DFT results

crystal	symmetry	theory	electron occupation of the 2p subshell per nitrogen atom	band center ε_2p − E$_F$ of occupied N states [eV]
ZnSbN	Cm	r²SCAN+rVV10	3.0	-7.22